Calculated properties

When Lu2N4NbO2Ta in #6 is calculated with DFT (r2SCAN), the average electron effective mass is 1.48 m_e. When Cd2Pb2SSe3 in #156 is calculated with HSE12, the calculated smallest valence-to-conduction band gap at the same k-point is 2.384 eV.